When Ba2CaSnSe3S (space group Pm) is calculated with HSE06 (remark: doubtful: it includes the strain energy of another functional's geometry), the energy of mixing ΔE_mix (reference states: Ba2CaSnSe4 and Ba2CaSnS4, both in space group P2/m) is 2.523 meV per atom.